Simulation summary

With r2SCAN, we obtain for TaW2Co2NiB3(001) surface in Pnma (non-spin-polarized) a γ_surf of 3.59 J/m^2.